Formula & Space group & Case & Functional & Remark & Result \\
\hline
bare Cu(110) & - & ordered monolayer of the thiol C18H38S (R-SH → RS* + ½ H2, R = octadecyl), 3.72 molecules per nm², 1 per cell & rev-vdW-DF2 & not checked against measurements; without the metal adatoms that real thiolates bind; a thicker slab binds a little more weakly & reaction energy per molecule relative to the uncoated surface and gas-phase molecules (negative = favorable) -2.91 eV; monolayer formation energy per unit area from the uncoated surface and the gas (negative if favourable) -10.8 eV/nm² \\
O-deficient site (V_O) with added H close to the a-La2O3/a-SiO2 interface & - & d_int = 0.3 Å (in a-SiO2, from interface #1) & DFT (r2SCAN) & one site in one model; the passivant doesn't stay bonded at the defect; includes a wider rearrangement of the stack; an unsure charge correction; its depth differs with its charge; the same calculation in HSE06 missed its lab check & +3/+1 CTL referenced to the VBM of amorphous La2O3 0.89 eV \\
(101) surface of α-cristobalite SiO2 with 4.9 Q³ silanols/nm² & - & band of the Si-O stretch of OH bonded to Si (mixed with the motion of the slab's own bonds; the higher in wavenumber of 2 such; 3 modes per cell) at the reacting site before the step O-Hf(C5H5)2Cl* + H2O → O-Hf(C5H5)2(OH)* + HCl (earlier: HfCp2Cl2 binds at O-H and loses Cl as HCl), computational cell 1.6 nm² in area & rev-vdW-DF2 & not checked against measurements & IR intensity per cell from the dynamic dipole normal to the surface 78 km/mol \\
reaction H2* → 2 H* on Si-terminated IrSi(011) (axes b < a < c) precovered with 15.3 Si per nm² & - & slab area 1.57 × 10⁻¹⁴ cm² per cell & rev-vdW-DF2 & this method missed its lab check on clean surfaces' barriers; a stray imaginary mode, so a lower structure may lie near; the layer is metastable & transition-state energy relative to the adsorbed reactant 0.62 eV \\
isolated F adatom on Pd(100) & - & - & r2SCAN+rVV10 & not checked against measurements; the slab's magnetism may be an artefact & Eb of the adatom relative to the free atom (negative = bound) -3.560 eV \\
MoBr4 on Si-precovered (8.9 nm⁻²), Si-terminated Mo3Si(110) & - & slab area 1.35 × 10⁻¹⁴ cm² per cell & optB88-vdW//rev-vdW-DF2 & the same calculation in rev-vdW-DF2 missed its lab check on clean surfaces; an adsorbed state may be short-lived & adsorption energy, with more negative values meaning stronger binding -2.40 eV \\
ordered Ga0.125Al0.875N & Cm & Gd_Al center, alloy with ordered site occupancy, 2a crystallographic site with 4 adjacent nitrogen atoms, 1.90 Å away on average & hybrid DFT (HSE06) & the host's gap may be too narrow; 4f levels left out & (+/0) CTL above the VBM 0.22 eV; (+/0) CTL below the CBM 5.01 eV \\
zincblende Si0.5Ge0.5 & - & (v_Si + B_Ge) complex, an ordered alloy, charge 0, C3v symmetry, local vibrational mode: the 2nd highest of 3, in a phonon gap & DFT (r2SCAN) & its lab check passed, but had no case like this; a nearby empty level may soften the modes too much; may depend on the cell's size and k-points & ν_harm 283 cm⁻¹; harmonic LVM frequency for ¹⁰B instead of ¹¹B at the defect B site 288 cm⁻¹ \\
polar o-ZrO2 co-doped on the cation sublattice with Mg (6.25%) and Nb (12.5%) & - & fully relaxed at zero stress, one Zr26Nb4Mg2O64 special quasirandom structure, uniform switching path that exchanges the polar and spacer layers & DFT-LDA & not checked against measurements & ΔE between final and initial polarization states, E_final − E_initial, with dopants kept on their original sites 1.0 meV per formula unit; spontaneous polarization Ps (half the switched charge along c) 56.0 μC/cm² \\
a-In-Zn-O (cation ratio In:Zn = 5:1) & - & O atom (bonded to 3 In; to 4 In without the defect; 2.98 Å from the defect) at an O vacancy holding two H (charge +2; as one H on metal and a hydroxyl; the missing O was bonded to 2 In and 1 Zn; nearest metals Zn at 1.8 Å, In at 2.2 Å, In at 2.5 Å, In at 3.4 Å and In at 3.4 Å) & LAK on r2SCAN geometries & such values missed their lab check; a learned potential made the glass & C_Q (e²qQ/h) of ¹⁷O 4.15 MHz \\
reaction Ni(CH2CHCH2)(Cp)* → Ni(CH2CHCH)(Cp)* + H* on Ni/Si-terminated NiSi(111) precovered with 4.3 I per nm² & - & slab area 1.16 × 10⁻¹⁴ cm² per cell & RPBE//rev-vdW-DF2 & the layer rearranges into a higher form than its reference, and a lower one may exist; the reactant is unbound in this method, so this means little & transition-state energy relative to the adsorbed reactant 1.05 eV \\
pre-reaction complex of the gas-phase protolysis WCl5 + H2O2 → W(OOH)Cl4 + HCl & - & calculated as a doublet & ωB97X-D3(BJ) & - & r(H–Cl) for the bond made in the reaction 2.23 Å; MBO of the H–Cl bond that forms in the reaction 0.09 \\
C diffusion along the coincidence interface of Mo(110) with two sheets of graphene & - & 16:22 coincidence cell, 6.2° rotation, graphene strained -0.1% and -2.6% & rev-vdW-DF2 & the same calculation in r2SCAN missed its lab check; an idealized interface; some host atoms leave their sites in the lowest form & energy of the segregated solute minus that at its most stable site in bulk Mo -1.75 eV \\
first intermediate in the aqueous cleavage of the Si-O bond of SiF3-OSn(OH)3 (a cluster model of a silicate of Sn) by F⁻ & - & 3 further explicit waters, etchant at 1 mol/L, associative path; at this point: adduct & ωB97M-V/SMD//B3LYP-D4 & - & Wiberg bond index (WBI) for the Si-O bond to the departing group 0.79; intrinsic atomic orbital partial charge on the central silicon atom 2.01 e; leaving-oxygen IAO charge -1.06 e \\
encounter complex of Ta(CH3)3Cl2 and GeH2 preceding the gas-phase insertion that yields Ta(GeH2CH3)(CH3)2Cl2 & - & singlet spin state & ωB97X-D3(BJ) & - & Cl-Ge Mayer bond order (extra bond between the reactants) 0.75; q_Hirshfeld (first reactant fragment) -0.12 e \\
SiH3Cl* → SiH2Cl* + H* on Si-terminated C54-TiSi2(111) with 8.8 Br/nm² preadsorbed & - & slab area 1.36 × 10⁻¹⁴ cm² per cell & harmonic transition-state theory on optB88-vdW//rev-vdW-DF2 & the same calculation in rev-vdW-DF2 missed its lab check on clean surfaces' barriers; the surface itself rearranges; the layer rearranges into a lower form than its reference; the layer has a lower arrangement that the search missed; the barrier may be too high, as the path starts above the reactants' lowest state; counts from the reactant's rearranged layer; the top may be too high, as its layer is in a higher form than the reactant's; the search may have missed a lower arrangement of the layer; may include a further rebuilding of the surface; the layer is metastable & log10 of the forward rate coefficient in s⁻¹ at 200 °C -9.7; log10 of the forward rate coefficient in s⁻¹ at 300 °C -6.1; log10 of the forward rate coefficient in s⁻¹ at 400 °C -3.5 \\